First-principles data

Task: estimate the r2SCAN+rVV10 result for the reaction Al-O + NH3 → Al-NH2 + H-O of one molecule with one Al-O bond in LaAlO3 in the amorphous state (clean amorphous host at a representative Al–O bond (1.79 Å), attacked Al environment 4 O, leaving O environment 2 Al + 1 La at 93° and 126° to the bond) (remark: a learned potential made the glass).
Answer: net atomic charge on the attacked Al (Bader) 2.47 e and Bader effective charge of the departing O atom -1.63 e

Q: What does r2SCAN+rVV10 give for the reaction Al-N + CH3OH → Al-OCH3 + H-N of one molecule with one Al-N bond in amorphous AlN (at one 1.9 Å bond picked for a low transition state, with the attacked Al bonded to 4 N, and the leaving N to 5 Al at angles of 85°, 96°, 104° and 133° to the bond, in the product) (remark: a learned potential made the glass; other bonds change too; the attacked bond doesn't fully break)?
A: The net atomic charge on the attacked Al (Bader) is 2.42 e, the Bader effective charge of the departing N atom is -2.23 e, the Bader charge of the oxygen from the molecule is -1.38 e and the q_Bader(transferred H) is 0.48 e.

Q: What does r2SCAN+rVV10 give for the reaction Al-O + H2 → Al-H + H-O of one molecule with one Al-O bond in Al3O3N in the amorphous state (at one 1.76 Å bond picked as typical, with the attacked Al bonded to 2 O and 2 N, and the leaving O to 3 Al at angles of 93° and 137° to the bond, before the molecule comes) (remark: a learned potential made the glass)?
A: The net atomic charge on the attacked Al (Bader) is 2.43 e and the Bader effective charge of the departing O atom is -1.68 e.